First-principles data

Cd3Zn2SSe4 [Imm2] by r²SCAN → εs 10
WN2 [P-6m2], (10-10)-plane biaxial strain: +2.4% by PBEsol (remark: doubtful) → εs 14
Cd2CaCs2Se4 [C2/m], (010)-plane biaxial strain: -1% by PBEsol → εs 11
SrBaKO6I [R3] by PBEsol → εs 9
InSeO3F [P21/m] by PBEsol → εs 9
AlGa4As5 [I-4m2] by PBEsol (remark: doubtful) → εs 15
hexagonal delafossite CuScO2, -1% strain applied along the [0001] axis by PBEsol → εs 13
Al4ZnAs4S [R3m], biaxially strained by +2.4% in the (0001) plane, cell otherwise fixed by r²SCAN → εs 11
RbPtO6I [P312], +0.8% biaxial strain in the (11-20) plane by PBEsol → εs 7
LiTiPtIn [F-43m] by PBEsol → εs 30
GaInNa2S4 [I-4] by PBEsol → εs 8
Li2TlI3 [P-4m2], at 3 GPa by r²SCAN → εs 10
InHOSe [P21/m] by r²SCAN → εs 10
LiLuS2 [I41/amd] by PBEsol → εs 19
HgZnBe2S4 [P-42m] by PBEsol → εs 10
ZnSiPSb [Cc] by r²SCAN (remark: doubtful) → εs 14